Simulation summary

monoclinic zirconium(IV) oxide (No. 14), defect pair of a C substitutional on O and a Cl substitutional on O (C_O–Cl_O), charge -2, spin 1/2, on the O site with 4 Zr at a mean 2.21 Å and the O site with 3 Zr at a mean 2.09 Å, about C1 symmetry, nucleus: Zr with 6 O at 2.11 to 2.28 Å and 1 Cl at 2.41 Å, with the most spin by DD-PBE0 on HSE06 geometries (remark: hardly checked against measurements for such a metal; the orbital term is left out, and may be large; the isotropic part lacks core polarization) → b(⁹¹Zr) (axial hf coupling, A∥ = a + 2b) -10.1 MHz
HfZrO₄ (hafnium zirconate) (No. 7), defect pair of a Si substitutional on Hf and a Sr substitutional on Hf (Si_Hf–Sr_Hf), polar orthorhombic phase, Hf and Zr in alternate (001) planes, charge -1, spin 1/2, about C1 symmetry, nucleus: Zr with 7 O at 2.06 to 2.34 Å, 2.15 Å from the atom with the most spin by DFT-HSE06 (remark: this charge is never the stable one; the isotropic part lacks core polarization) → b(⁹¹Zr) (axial hf coupling, A∥ = a + 2b) -2.80 MHz